DFT results

r2SCAN gives rhombohedral calcium magnesium oxide (CaMgO2) in R-3m a V/N of 11.5 A^3/atom.

r2SCAN+rVV10 gives orthorhombic LiZnCl3 (010) in Cmc21 an ionisation energy of 8.12 eV.

r2SCAN+rVV10 predicts that hexagonal YPt2Sn (10-12) in P63/mmc has a surface formation energy of 1.56 J m-2.

r2SCAN+rVV10 predicts that tetragonal Nd2CoSb4 (001) in P-4m2 has a surface formation energy of 1.00 J m-2.

r2SCAN+rVV10 gives tetragonal LaTa2Ge2 in I4/mmm a V/N of 20.5 A^3/atom.

r2SCAN gives orthorhombic YbNiAl2 in Cmcm (remark: the magnetic order is undecided) a net spin moment of 0.00 μB/atom.

HSE06 gives tetragonal CuHg2BSe4 in I-4 a calculated minimum vertical gap between the valence and conduction bands of 0.72 eV and a calculated band gap with SOC of 0.62 eV.

r2SCAN gives cubic Hf7TaC8 in Fm-3m a V/N of 12.3 A^3/atom.

the study of a defect (r2SCAN, against HSE06's band edges) gives Sc_{Si} in zinc-blende Ge0.5Si0.5 an E_f(defect) at E_F = (E_V + E_C)/2 for the most favorable chemical potentials of 3.13 eV.

G₀W₀@r2SCAN, before the exciton gives triclinic ZnSnC8O8N12H20Cl4 in P-1 a calculated G0W0 band gap without excitonic effects of 6.25 eV.

r2SCAN predicts that orthorhombic SrPbGeO4 in P212121 has a ΔE_f of -2.17 eV per atom.

r2SCAN+rVV10 gives the (010) surface of Ba3As4 in Fdd2 a surface formation energy of 0.59 J m-2.

r2SCAN+rVV10 predicts that rhombohedral Sc6O in R-3 has a modulus of rigidity of 41 GPa and an E of 104 GPa.

the study of doping limits (r2SCAN+rVV10, against HSE06's band edges) predicts that GaSiSe3 in R-3 has an E_F − E_V at the p-type doping limit of 0.63 eV and an n-type doping limit below the conduction band minimum of -0.093 eV.

r2SCAN predicts that CeMoN2 in Pnma has a Wulff shape elongation of 1.07, a Wulff shape flatness of 1.05, a surface area fraction of the dominant form on the equilibrium crystal shape of 35 %, an average surface energy of the equilibrium crystal shape of 1.668 J m-2, a ΔE_f (5 nm particle) of -1.086 eV per atom and a Wulff shape sphericity Ψ of 0.95.

r2SCAN predicts that the (11-20) surface of Sr3MgTiO6 in R-3c has an ionisation energy of 3.58 eV.

r2SCAN, quasi-harmonic to first order predicts that orthorhombic TiRhSi in Pnma has an average linear CTE at 300 K (r2SCAN) of 8.0 ppm/K, a r2SCAN average linear TEC in the range 300–1000 K of 8.8 ppm/K, a r2SCAN-calculated mean Grüneisen constant at 300 K of 1.81 and a constant-volume thermal pressure coefficient at 300 K from the r2SCAN functional of 4.73 MPa/K.

r2SCAN gives the (110) surface of chalcopyrite CuGaTe2 in I-42d (remark: on (110), C next to Ga, H to Te) a DFT-r2SCAN energy of side-by-side CH4 dissociation products of 0.63 eV.

r2SCAN+rVV10 predicts that tetragonal La2Cu2Al (211) in P4/mbm (remark: perhaps lowered by a distortion) has a surface formation energy of 1.11 J m-2.

r2SCAN gives orthorhombic rhodium(III) sulfide (Rh2S3) in Pbcn a ΔE_f of -0.63 eV per atom. When it is measured, the formation enthalpy is -243 kJ/mol (orthorhombic, 298 K).

HSEsol gives monoclinic Bi7Cu16TaO32 in C2 a ρ of 8.51 g/cm^3 and an energy relative to the most stable decomposition products of 63 meV per atom.

r2SCAN+rVV10 gives triclinic AgGa15Se40 in P1 a net spin moment of 0.00 μB/atom.

r2SCAN predicts that orthorhombic La2Ir2Ga in Cmce has a net spin moment of 0.00 μB/atom.

r2SCAN+rVV10 gives V2O5 in Pnma a bulk elastic modulus of 53 GPa. In the lab, V2O5 (Pmmn) shows a bulk modulus of 50 GPa.